DFT results

rev-vdW-DF2 gives the reaction CuCl* + BH2* → Cu* + BH2Cl* on Cu(111) (remark: this method missed its lab check; the saddle is only one stage's, and another may be higher; DFT didn't follow the whole path) a reaction barrier referenced to the separately adsorbed reactants of 0.11 eV. DD-PBE0 on HSE06 geometries predicts that P on C's site next to interstitial H in 4H-SiC (P63mc) (4H polytype, charge +1, spin 1/2, on the hexagonal site of C, about Cs symmetry, nucleus: H with 1 P at 1.72 Å and 1 Si at 1.95 Å, part of the defect and with the most spin) (remark: this charge is never the stable one) has a ¹H isotropic hyperfine coupling constant of 760 MHz, a ¹H anisotropic hyperfine constant b (A∥ = a + 2b) of 2.12 MHz and a Voronoi atomic spin population ρ of 0.357 electrons. RPBE on rescaled rev-vdW-DF2 geometries predicts that H at a subsurface interstitial site of Rh(100) (H areal density 1.7 nm⁻², energetically preferred site between 2.15 and 4.3 Å deep) (remark: the same calculation in rev-vdW-DF2 missed its lab check on pure metals) has a ΔE_abs for ½ H2(g) → H(abs) (exothermic negative) of 0.36 eV and an energy relative to the adsorbed state H* of 0.73 eV. rev-vdW-DF2 gives the CH2CH2CH2CHCHCH ring adsorbed on Mo(321) a net Bader charge of the adsorbate of -0.72 e, a Δφ on adsorption at 1.11 nm² per adsorbate of -0.46 eV and a highest unscaled harmonic adsorbate frequency ω_max of 3056 cm⁻¹. HSE06 on r2SCAN geometries gives InGaZnO4 (R3m) with Ta on 25% of the In sites (3.1×10²¹ cm⁻³) (crystal with Ga and Zn in separate layers, periodic array of neutral dopants, at the undoped r2SCAN lattice, no spin-orbit coupling) (remark: this method missed its lab check) a m*_opt ∥ c (undoped host, rigid bands, same n) of 1.05 m0 and an optical effective mass for E ⊥ c (pure host, rigid bands, equal electron count) of 0.532 m0. harmonic transition-state theory on rev-vdW-DF2 predicts that the conversion of RhH(PF3)4* + H* to Rh(PF3)4* + H2* on the Si-terminated (011) slab of RhSi in the MnP structure (unit cell with b < a < c) (remark: this method missed its lab check on barriers) has a log10 of the forward rate constant in site⁻¹ s⁻¹ at 200 °C and unit coverages of 6.8, a log10 of the forward rate constant in site⁻¹ s⁻¹ at 300 °C and unit coverages of 7.7, a log10 of the forward rate constant in site⁻¹ s⁻¹ at 400 °C and unit coverages of 8.3 and a lg(k_rev/s⁻¹) at 300 °C, site-normalised, unit coverages of 2.7. r2SCAN+rVV10 with HSE06 band edges gives a Cr interstitial defect in α-tin monoxide (P4/nmm, no. 129) (remark: a lower state may be missing; this method missed its lab check) a most positive stable charge state of 1 e and a q_min (lowest stable charge state) of 0.00 e. ωB97X-D3(BJ) predicts that gaseous Au(OH)⁻ (doublet, anion of: hydroxogold) has a zero point energy (ZPE) of 0.309 eV. r2SCAN+rVV10 predicts that the etch step (*Si)GeF3 + HF(g) + H2O(g) → *SiH + GeF4(g) + H2O(g) (HF breaking the last Ge-Si back bond, with H2O as the proton's relay; once the site has reacted with 2 HF) on Si0.5Ge0.5(100)-(2×1) with one H per dimer atom (site with one Ge atom initially bonded to three F (1.72, 1.74, 1.74 Å) and one Si (2.39 Å), 1.22 nm² surface cell) (remark: this method missed its lab check on barriers; one random arrangement of the alloy) has an E(TS) − E(adsorbed state) of 1.94 eV, an energy of the transition state relative to the isolated reactants of 1.04 eV and an activation energy of the reverse reaction, measured from the adsorbed products of 0.95 eV. r2SCAN gives an O atom (bonded to 1 In and 2 Ga; 3.65 Å from the defect) at interstitial H (charge -1; as a hydroxyl; nearest metals Ga at 2.4 Å, Zn at 2.6 Å, In at 2.8 Å, In at 2.9 Å and Ga at 3.2 Å) in amorphous InGaZnO_x (In/Ga/Zn molar ratio 1/4/1) (remark: such values missed their lab check; a learned potential made the glass; metals trap two of the electrons, and in HSE06 such forms are almost never as stable as charge +1) a ¹⁷O quadrupolar coupling constant C_Q of 4.63 MHz and an electric field gradient asymmetry parameter of 0.33. PBEsol (partly with r2SCAN force constants) + T-matrix and Boltzmann transport gives a H-on-O substitution in alpha-gallium(III) oxide (charge state +1, free-carrier scattering neglected, defect concentration 1 × 10²⁰ cm⁻³) (remark: the same calculation in r2SCAN missed its lab check on dopants that give free carriers; the defect's scattering is probably a little low) an average rate of phonon scattering by defects at 1.5 THz of 0.91 ns⁻¹, an average rate of phonon scattering by defects at 2 THz of 3.3 ns⁻¹, an average rate of phonon scattering by defects at 3 THz of 35 ns⁻¹, an average rate of phonon scattering by defects at 4 THz of 43 ns⁻¹, an average rate of phonon scattering by defects at 6 THz of 44 ns⁻¹ and an average rate of phonon scattering by defects at 8 THz of 62 ns⁻¹. RPBE gives hexagonal gallium nitride (GaN) (P6_3mc, no. 186) (wurtzite phase, under 4 GPa hydrostatic pressure) a lattice constant a of 3.220 Å and a cell length c of 5.243 Å. r2SCAN+rVV10 predicts that BuSH adsorbed on hydroxylated anatase TiO2(001), with 4.7 terminal OH per nm² (adsorbed without dissociation, 0.78/nm²) (remark: the real surface's reconstruction is left out) has a minimum H-bond length, surface O-H···S (H···acceptor distance) of 2.12 Å. r2SCAN+rVV10 predicts that wurtzite-type Al0.75Sc0.25N with gallium substituted on 8.33% of the cation sites ((0001)-oriented film at -1% biaxial strain, single Al32Sc12Ga4N48 special quasirandom structure) (remark: this method missed its lab check) has an electromechanical coupling factor kt² of 10.5 %. r2SCAN predicts that slip by 1/2[110] on (001) in InSb (F-43m) (between atomic planes 1.64 Å apart) has a modulus of the Burgers vector for this slip of 4.635 Å. ωB97M-V//r2SCAN+rVV10 predicts that the reaction O-H* + AlMe3 → O-AlMe2* + CH4 (first ligand exchange) on a-InGaZnO4 with 6.9 OH/nm² (1.16 nm² simulation cell) (remark: r2SCAN+rVV10 missed its lab check on barriers; one patch of a glass that a learned potential made) has a barrier height referenced to the adsorbed state of 0.58 eV, an apparent activation energy (TS relative to the separated reactants) of -1.21 eV and a reverse reaction barrier relative to the adsorbed product state of 2.14 eV. r2SCAN+rVV10 predicts that an unsupported 5-cation-layer HfO2 (111) slab cleaved from the cubic Fm-3m phase (double-sided H2O adsorption, 4 per side per 44 Å² cell) (remark: not checked against measurements; the film left that phase as it relaxed, and what it became depends on the search; some molecules are loosely bound and turn easily; sensitive to the arrangement of H) has a ⟨d_bond⟩ in cation layer 1 from the higher-E_vac face of 2.116 Å, a ⟨d_bond⟩ in cation layer 2 from the higher-E_vac face of 2.105 Å, a ⟨d_bond⟩ in cation layer 3 from the higher-E_vac face of 2.106 Å, a ⟨d_bond⟩ in cation layer 4 from the higher-E_vac face of 2.103 Å and a ⟨d_bond⟩ in cation layer 5 from the higher-E_vac face of 2.117 Å. LDA on r2SCAN+rVV10 geometries predicts that a free-standing (010) slab of polar orthorhombic (Pca21) ZrO2 with 6 cation layers (polar axis ∥ c, double-sided H2O adsorption at 1 per 27 Å² per face) (remark: the same calculation in r2SCAN+rVV10 missed its lab check) has a surface energy σ (mean of both faces, relative to the crystal and free H2O at 0 K) of 0.66 J/m² and a ΔE_ads per H2O vs. the bare slab (exothermic if negative) of -2.130 eV. optB88-vdW//rev-vdW-DF2 predicts that the reaction TiCl2* + H* → TiCl* + HCl* on Si-terminated C49-TiSi2(021) (axes a < c < b) (remark: the same calculation in rev-vdW-DF2 missed its lab check; only an estimate, as no saddle converged) has a reaction barrier referenced to the separately adsorbed reactants of 1.43 eV. LAK on r2SCAN geometries gives a Zn atom (bonded to 4 O and 1 H; to 4 O without the defect; 1.72 Å from the defect) at interstitial H (charge -1; as H on metal; nearest metals Zn at 1.7 Å, Zn at 1.7 Å, Zn at 2.6 Å, Ga at 2.6 Å and Zn at 3.4 Å) in amorphous oxide of Ga and Zn in the atomic ratio 1:2 (remark: such values missed their lab check; a learned potential made the glass; usually not the lowest form at this charge) a ⁶⁷Zn quadrupole coupling constant (C_Q) of 15.6 MHz. scalar-relativistic r2SCAN gives an isolated pair of neutral N and Ar atoms (lowest electronic state found, the interaction energy over the bare nuclei's repulsion) (remark: not checked against measurements) a screening function at an interatomic distance of 0.1 Å of 0.519, a screening function at an interatomic distance of 0.125 Å of 0.457, a screening function at an interatomic distance of 0.15 Å of 0.406, a screening function at an interatomic distance of 0.2 Å of 0.324, a screening function at an interatomic distance of 0.25 Å of 0.258 and a screening function at an interatomic distance of 0.3 Å of 0.206. ωB97M-V//ωB97X-D3(BJ) gives gaseous ZnMe(O2CH) (name: (formato)(methyl)zinc) a C 2p character of the orbital vacated on vertical ionization of 62 %, an O 2p character of the orbital vacated on vertical ionization of 16 %, a Zn 4s character of the orbital vacated on vertical ionization of 8 %, a H 1s character of the orbital vacated on vertical ionization of 6 %, a weight of the vertical-ionisation hole orbital outside the span of the occupied free-atom shells of 5 % and an RMS radius of the orbital vacated by vertical ionization of 1.9 Å. r2SCAN+rVV10 predicts that wurtzite Al0.67Sc0.33N alloyed with Ca and Hf at 2.08% and 2.08% of the cation sites, respectively (single-domain, fully relaxed Al30Sc16HfCaN48 supercell, one special quasi-random structure) (remark: this method missed its lab check) has a piezoelectric charge coefficient (d33) of 25.3 pm/V, a piezoelectric charge coefficient (d31) of -9.1 pm/V, a piezoelectric charge coefficient (d15) of -2.4 pm/V and an effective piezoelectric coefficient d33,f of a clamped film along c of 13.03 pm/V. a mean-field microkinetic model on RPBE//rev-vdW-DF2 (worse than guessing on published processes) gives thermal atomic layer deposition of Al3Ti on the aluminum-terminated (110) surface of Al3Ti from Ti(CH3CH(CH3)O)4 followed by Al(CH3)3 (doses: 10 Pa for 2 s then 100 Pa for 10 s, with 5 s purges) (remark: this model missed its lab check; the model has no sink for the precursor's carbon, so any that stays limits growth; saturation is unsure, as dense layers rebuild the surface; no growth of Al3Ti, with solid TiC favoured; that may be false, as this functional puts deposition too far uphill) a net Al loading per cycle at T = 100 °C of 0.00 atoms/nm², a net Ti loading per cycle at T = 100 °C of 0.00 atoms/nm², a net Al loading per cycle at T = 200 °C of 0.00 atoms/nm² and a net Ti loading per cycle at T = 200 °C of 0.00 atoms/nm².